Calculated properties

PBEsol ΔSCF on r2SCAN geometries gives the Hf_{Ga} defect in indium gallium zinc oxide (P2/m) (Ga and Zn ordered in rows, charge +1, atom: O with 1 Ga at 1.90 Å, 1 Hf at 1.99 Å and 2 Zn at 2.01 to 2.44 Å, 2.0 Å from the defect) (remark: such values missed their lab check) an O 1s BE shift referenced to the same crystallographic site in the pristine host of 0.50 eV and an O 1s core-level shift with respect to the site-averaged pristine bulk value of 0.76 eV.